r2SCAN+rVV10 run on SbOF3 (space group Immm) finished: Vzz at the Sb nucleus = 33.5 ×10²¹ V/m², antimony electric field gradient (EFG) asymmetry parameter = 0.15, Sb NQCC (absolute value) = 440 MHz, highest ν_NQR(Sb) = 131 MHz, Vzz at the O nucleus = 18.3 ×10²¹ V/m², oxygen electric field gradient (EFG) asymmetry parameter = 0.20
r²SCAN run on Mg2HfZr (space group P21/m) finished: Vzz at the Hf nucleus = 15.8 ×10²¹ V/m², hafnium electric field gradient (EFG) asymmetry parameter = 0.09, Hf NQCC (absolute value) = 1288 MHz, highest ν_NQR(Hf) = 276 MHz, Vzz at the Zr nucleus = 6.79 ×10²¹ V/m², zirconium electric field gradient (EFG) asymmetry parameter = 0.36
r²SCAN run on YPdPb (space group P-62m) finished: Vzz at the Y nucleus = -2.56 ×10²¹ V/m², yttrium electric field gradient (EFG) asymmetry parameter = 0.17, Vzz at the Pb nucleus = -20.7 ×10²¹ V/m², lead electric field gradient (EFG) asymmetry parameter = 0.23
r2SCAN+rVV10 run on LaYPSe (space group R3m) finished: Vzz at the La nucleus = -0.95 ×10²¹ V/m², lanthanum electric field gradient (EFG) asymmetry parameter = 0.00, La NQCC (absolute value) = 4.72 MHz, highest ν_NQR(La) = 1.01 MHz, Vzz at the Y nucleus = 0.59 ×10²¹ V/m², yttrium electric field gradient (EFG) asymmetry parameter = 0.00